Calculated properties

crystal	system	functional	remark	theoretical energy gap change due to doping, between the band edges of host character [eV]
InGaZnO4 in the R3m structure with 11.1% W occupancy of the Ga positions (dopant density 1.4×10²¹ cm⁻³)	periodically doped crystal, Ga and Zn segregated by layer, neutral dopants in a Cs configuration, cell held at the pristine r2SCAN size and shape, no spin-orbit interaction	LAK on r2SCAN geometries	the same calculation in HSE06 missed its lab check; another form is close in energy, and other methods may prefer it	0.089
Ge (Fd-3m) with Sb on 3.12% of the Ge sites (1.4×10²¹ cm⁻³)	periodic array of neutral dopants, at the undoped r2SCAN lattice, no spin-orbit coupling, conduction band edge taken at L	LAK on r2SCAN geometries	the same calculation in HSE06 missed its lab check	-0.003
β-Ga2O3 (C2/m) with Lu on 8.33% of the Ga sites (3.2×10²¹ cm⁻³)	periodic array of neutral dopants, site beside 6 O, at the undoped r2SCAN lattice, no spin-orbit coupling	TASK on r2SCAN geometries	the same calculation in HSE06 missed its lab check	0.304
Zn-doped GaAs (F-43m, 8.1×10²⁰ cm⁻³, 3.7% of Ga sites substituted)	periodic neutral impurities, r2SCAN lattice of the undoped host, spin-orbit coupling neglected	HSE06 on r2SCAN geometries	this method missed its lab check	-0.059
InGaZnO4 in the R3m structure with 11.1% Zr occupancy of the Zn positions (dopant density 1.4×10²¹ cm⁻³)	crystalline, separate Ga and Zn layers, periodic dopants (q = 0), undoped r2SCAN cell, w/o SOC	TASK on r2SCAN geometries	the same calculation in HSE06 missed its lab check	0.092
SiGe (F-43m) with Sn on 1.56% of the Si sites (3.7×10²⁰ cm⁻³)	ordered alloy, periodic array of neutral dopants, at the undoped r2SCAN lattice, no spin-orbit coupling	HSE06 on r2SCAN geometries	this method missed its lab check	-0.019
Si3Ge (P-4m2) doped with bismuth to 2.5×10²⁰ cm⁻³ (2.08% of the germanium sites)	chemically ordered alloy, periodic neutral impurities, r2SCAN lattice of the undoped host, spin-orbit coupling neglected	LAK on r2SCAN geometries	the same calculation in HSE06 missed its lab check	-0.096
InGaZnO4 in the R3m structure with 11.1% Nb occupancy of the In positions (dopant density 1.4×10²¹ cm⁻³)	periodically doped crystal, Ga and Zn segregated by layer, neutral dopants in a Cs configuration, cell held at the pristine r2SCAN size and shape, no spin-orbit interaction	TASK on r2SCAN geometries	the same calculation in HSE06 missed its lab check; another form is close in energy, and other methods may prefer it; dopant states pin the Fermi level, so the carrier count is an estimate	-0.015
InGaZnO4:Hf (R3m) at a doping concentration of 7.7×10²⁰ cm⁻³ (6.25% of Ga replaced)	crystalline, separate Ga and Zn layers, periodic dopants (q = 0), undoped r2SCAN cell, w/o SOC	TASK on r2SCAN geometries	the same calculation in HSE06 missed its lab check	0.024
Cl-doped 2H-WS2 (P63/mmc, 6.25% of S sites substituted, 2.3×10²¹ cm⁻³)	bulk layered structure, periodically repeated neutral impurities, r2SCAN+rVV10 lattice of the pure host, spin-orbit coupling not included	LAK on r2SCAN+rVV10 geometries	the same calculation in HSE06 missed its lab check; dopant states pin the Fermi level, so the carrier count is an estimate	-0.146
Si3Ge (P-4m2) with Bi on 4.17% of the Si sites (1.5×10²¹ cm⁻³)	ordered alloy, periodic array of neutral dopants, site beside 2 Si and 2 Ge, at the undoped r2SCAN lattice, site symmetry mm2, no spin-orbit coupling	LAK on r2SCAN geometries	the same calculation in HSE06 missed its lab check; another form is close in energy, and other methods may prefer it	-0.039
Ta-doped 2H-WS2 (P63/mmc, 12.5% of W sites substituted, 2.3×10²¹ cm⁻³)	bulk layered structure, periodically repeated neutral impurities, r2SCAN+rVV10 lattice of the pure host, spin-orbit coupling not included	TASK on r2SCAN+rVV10 geometries	the same calculation in HSE06 missed its lab check	-0.166
SnO2 (tetragonal, P42/mnm) with 2.08% Ce occupancy of the Sn site (5.7×10²⁰ cm⁻³)	periodic neutral impurities, r2SCAN lattice of the undoped host, spin-orbit coupling neglected	DFT (r2SCAN)	the same calculation in HSE06 missed its lab check	0.129
Bi-doped InAs (F-43m, 5.6×10²⁰ cm⁻³, 3.12% of As sites substituted)	regular array of uncharged dopant atoms, r2SCAN+rVV10-optimized cell of the undoped host, spin-orbit effects omitted	TASK on r2SCAN geometries	the same calculation in HSE06 missed its lab check	-0.057
F-43m 3C-SiC with 0.926% P occupancy of the C site (4.5×10²⁰ cm⁻³)	periodic neutral impurities, r2SCAN lattice of the undoped host, spin-orbit coupling neglected	LAK on r2SCAN geometries	the same calculation in HSE06 missed its lab check	-0.049
3C-SiC (F-43m) with P on 6.25% of the Si sites (3.0×10²¹ cm⁻³)	periodic array of neutral dopants, at the undoped r2SCAN lattice, no spin-orbit coupling	TASK on r2SCAN geometries	the same calculation in HSE06 missed its lab check	-0.063
N-doped SiGe (F-43m, 2.2×10²⁰ cm⁻³, 0.926% of Si sites substituted)	chemically ordered alloy, periodic neutral impurities, r2SCAN lattice of the undoped host, spin-orbit coupling neglected	LAK on r2SCAN geometries	not checked against measurements; other states lie between the host-like edges	0.030
In2O3 (Ia-3) with Si on 6.25% of the In sites (1.9×10²¹ cm⁻³)	periodic array of neutral dopants, site beside 6 O, at the undoped r2SCAN lattice, site symmetry -3, no spin-orbit coupling	DFT (r2SCAN)	the same calculation in HSE06 missed its lab check; another form is close in energy, and other methods may prefer it	-0.126
Te-doped GaN (P63mc, 1.39% of N sites substituted, 6.1×10²⁰ cm⁻³)	periodic neutral impurities, r2SCAN lattice of the undoped host, spin-orbit coupling neglected	TASK on r2SCAN geometries	the same calculation in HSE06 missed its lab check	-0.077
Si3Ge (P-4m2) doped with antimony to 7.5×10²⁰ cm⁻³ (2.08% of the silicon sites)	ordered alloy, periodic array of neutral dopants, site beside 2 Si and 2 Ge, at the undoped r2SCAN lattice, site symmetry mm2, no spin-orbit coupling	DFT (r2SCAN)	the same calculation in HSE06 missed its lab check; another form is close in energy, and other methods may prefer it	-0.009
SnO2 (tetragonal, P42/mnm) with 2.08% Zr occupancy of the Sn site (5.7×10²⁰ cm⁻³)	periodic neutral impurities, r2SCAN lattice of the undoped host, spin-orbit coupling neglected	DFT (r2SCAN)	the same calculation in HSE06 missed its lab check	0.093
bulk GaN (P63mc) in which magnesium occupies 6.25% of the gallium positions (impurity density 2.7×10²¹ cm⁻³)	periodic neutral impurities, r2SCAN lattice of the undoped host, spin-orbit coupling neglected	TASK on r2SCAN geometries	the same calculation in HSE06 missed its lab check	0.094
S-doped GaAs (F-43m, 6.25% of As sites substituted, 1.4×10²¹ cm⁻³)	periodic neutral impurities, r2SCAN lattice of the undoped host, spin-orbit coupling neglected	HSE06 on r2SCAN geometries	this method missed its lab check	-0.130
monoclinic β-Ga2O3 (C2/m) with 4.17% of the Ga atoms replaced by Tl (1.6×10²¹ cm⁻³)	dopants: neutral and periodic, site neighbors: 6 O, lattice: undoped r2SCAN, site symmetry: m, SOC: off	DFT (r2SCAN)	the same calculation in HSE06 missed its lab check	-0.157